Calculated properties

Task: estimate the PBEsol result for ordered AgAlS$_{0.5}$Te$_{0.5}$Se (C2) (remark: doubtful).
Answer: static dielectric constant 9.9

Task: estimate the PBEsol result for LuScTi$_{2}$O$_{7}$ (C2).
Answer: static dielectric constant 15.3